- intermediate of the gas-phase reaction Mo(N(CH3)2)4 + cyclo[OSiH2OSiH2] → Mo(OSiH2OSiH2N(CH3)2)(N(CH3)2)3, singlet, with both the old and the new bonds; second reactant: a molecular model of a siloxane ring of two Si; surface modeled: silica: ωB97X-V sum of Hirshfeld atomic charges Σq over the fragment from reactant 1 0.26 e
- the product complex of the gas-phase protolysis MnCp2 + HI → MnCpI + CpH, sextet: ωB97X-D3(BJ) sum of Hirshfeld atomic charges Σq over the fragment from reactant 1 0.26 e, net spin population (α − β) on the first reactant moiety 4.87